Computed values

As$_2$NRh$_2$Sr$_2$ in C2/m by r2SCAN -> interband ε2 (0.5 eV) 37, interband ε2 (0.75 eV) 27, interband ε2 (1 eV) 24, interband ε2 (1.25 eV) 19, interband ε2 (1.5 eV) 16, interband ε2 (2 eV) 9.3
Bi$_2$CaPd$_6$ in P-3m1 by r2SCAN -> interband ε2 (0.5 eV) 38, interband ε2 (0.75 eV) 37, interband ε2 (1 eV) 28, interband ε2 (1.25 eV) 23, interband ε2 (1.5 eV) 20, interband ε2 (2 eV) 15
Rh$_2$VW in P4/mmm by r2SCAN -> interband ε2 (0.5 eV) 23, interband ε2 (0.75 eV) 12, interband ε2 (1 eV) 15, interband ε2 (1.25 eV) 29, interband ε2 (1.5 eV) 34, interband ε2 (2 eV) 46
La2ZnSi in Fm-3m by r2SCAN -> interband ε2 (0.5 eV) 15, interband ε2 (0.75 eV) 37, interband ε2 (1 eV) 29, interband ε2 (1.25 eV) 51, interband ε2 (1.5 eV) 24, interband ε2 (2 eV) 19
AlCoFeRu in F-43m by r2SCAN -> interband ε2 (0.5 eV) 19, interband ε2 (0.75 eV) 20, interband ε2 (1 eV) 17, interband ε2 (1.25 eV) 19, interband ε2 (1.5 eV) 19, interband ε2 (2 eV) 36
BiRh$_2$Si in Pmc2$_1$ by r2SCAN -> interband ε2 (0.5 eV) 19, interband ε2 (0.75 eV) 25, interband ε2 (1 eV) 26, interband ε2 (1.25 eV) 26, interband ε2 (1.5 eV) 22, interband ε2 (2 eV) 22
Ga$_6$Mg$_2$Pt in C2/m by r2SCAN -> interband ε2 (3 eV) 18, interband ε2 (5 eV) 5.0
GaPtTi$_6$ in Pm-3 by r2SCAN -> interband ε2 (3 eV) 12, interband ε2 (5 eV) 11
Li$_6$S$_7$Sb$_2$ in C2/m by r2SCAN -> interband ε2 (0.5 eV) 12, interband ε2 (0.75 eV) 12, interband ε2 (1 eV) 3.7, interband ε2 (1.25 eV) 2.4, interband ε2 (1.5 eV) 2.7, interband ε2 (2 eV) 2.6
AuMg$_{11}$Y in C2/m by r2SCAN -> interband ε2 (0.5 eV) 111, interband ε2 (0.75 eV) 71, interband ε2 (1 eV) 51, interband ε2 (1.25 eV) 37, interband ε2 (1.5 eV) 33, interband ε2 (2 eV) 21
AuCa$_3$Ge$_3$ in C2/m by r2SCAN -> interband ε2 (3 eV) 15, interband ε2 (5 eV) 6.4
Co$_6$Ge$_6$Hf in P6/mmm by r2SCAN -> interband ε2 (3 eV) 14, interband ε2 (5 eV) 15
La$_4$Sb$_3$Te in I4/mmm by r2SCAN+rVV10 -> interband ε2 (0.5 eV) 1.9, interband ε2 (0.75 eV) 0.47, interband ε2 (1 eV) 0.31, interband ε2 (1.25 eV) 1.9, interband ε2 (1.5 eV) 5.4, interband ε2 (2 eV) 8.6
La$_5$Pt$_2$Rh$_2$ in Cmce by r2SCAN -> interband ε2 (3 eV) 14, interband ε2 (5 eV) 7.6
Ca3Au2Ge in Cmmm by r2SCAN -> interband ε2 (3 eV) 5.8, interband ε2 (5 eV) 5.0
AsPd$_8$Sb$_2$ in C2/m by r2SCAN -> interband ε2 (3 eV) 10, interband ε2 (5 eV) 6.9
MoTa$_3$ in Cmmm by r2SCAN -> interband ε2 (3 eV) 19, interband ε2 (5 eV) 16
LaY2Ag2Al7 in R-3m by r2SCAN -> interband ε2 (3 eV) 16, interband ε2 (5 eV) 7.0
Al$_3$RhZn in P2$_1$/c by r2SCAN -> interband ε2 (0.5 eV) 9.9, interband ε2 (0.75 eV) 24, interband ε2 (1 eV) 28, interband ε2 (1.25 eV) 29, interband ε2 (1.5 eV) 24, interband ε2 (2 eV) 27
HfMg$_4$Pt$_{15}$ in P4/mmm by r2SCAN -> interband ε2 (0.5 eV) 72, interband ε2 (0.75 eV) 48, interband ε2 (1 eV) 36, interband ε2 (1.25 eV) 31, interband ε2 (1.5 eV) 28, interband ε2 (2 eV) 29
MnRhRuZn in F-43m by r2SCAN -> interband ε2 (0.5 eV) 78, interband ε2 (0.75 eV) 88, interband ε2 (1 eV) 72, interband ε2 (1.25 eV) 53, interband ε2 (1.5 eV) 36, interband ε2 (2 eV) 25
Sc3P2Se in P63/mmc by r2SCAN -> interband ε2 (3 eV) 9.9, interband ε2 (5 eV) 8.3
Cu$_3$Zn$_2$Zr in P6$_3$/mmc by r2SCAN -> interband ε2 (0.5 eV) 70, interband ε2 (0.75 eV) 40, interband ε2 (1 eV) 40, interband ε2 (1.25 eV) 40, interband ε2 (1.5 eV) 32, interband ε2 (2 eV) 16
CoScSi$_2$ in Immm by r2SCAN -> interband ε2 (0.5 eV) 39, interband ε2 (0.75 eV) 31, interband ε2 (1 eV) 31, interband ε2 (1.25 eV) 23, interband ε2 (1.5 eV) 18, interband ε2 (2 eV) 15
N$_6$Sc$_2$YZr$_3$ in C2/m by r2SCAN -> interband ε2 (0.5 eV) 9.8, interband ε2 (0.75 eV) 4.3, interband ε2 (1 eV) 3.0, interband ε2 (1.25 eV) 1.9, interband ε2 (1.5 eV) 1.2, interband ε2 (2 eV) 0.53
AmScSb in P4/nmm by r2SCAN+rVV10 -> interband ε2 (0.5 eV) 23, interband ε2 (0.75 eV) 17, interband ε2 (1 eV) 12, interband ε2 (1.25 eV) 11, interband ε2 (1.5 eV) 8.6, interband ε2 (2 eV) 8.4
Au$_4$CaIn in Cmmm by r2SCAN -> interband ε2 (0.5 eV) 48, interband ε2 (0.75 eV) 48, interband ε2 (1 eV) 41, interband ε2 (1.25 eV) 27, interband ε2 (1.5 eV) 22, interband ε2 (2 eV) 15
In$_5$Ir$_2$Mg$_4$ in P2/m by r2SCAN -> interband ε2 (0.5 eV) 140, interband ε2 (0.75 eV) 77, interband ε2 (1 eV) 60, interband ε2 (1.25 eV) 39, interband ε2 (1.5 eV) 30, interband ε2 (2 eV) 22
CuInMnNi in F-43m by r2SCAN -> interband ε2 (0.5 eV) 26, interband ε2 (0.75 eV) 16, interband ε2 (1 eV) 6.9, interband ε2 (1.25 eV) 19, interband ε2 (1.5 eV) 10, interband ε2 (2 eV) 9.1
Bi$_2$Hf$_6$Pd in P-62m by r2SCAN -> interband ε2 (3 eV) 14, interband ε2 (5 eV) 11
IrCu4Zn in Cmmm by r2SCAN -> interband ε2 (3 eV) 12, interband ε2 (5 eV) 6.3
CoRuScSi$_2$ in I-4m2 by r2SCAN -> interband ε2 (0.5 eV) 25, interband ε2 (0.75 eV) 35, interband ε2 (1 eV) 15, interband ε2 (1.25 eV) 16, interband ε2 (1.5 eV) 20, interband ε2 (2 eV) 16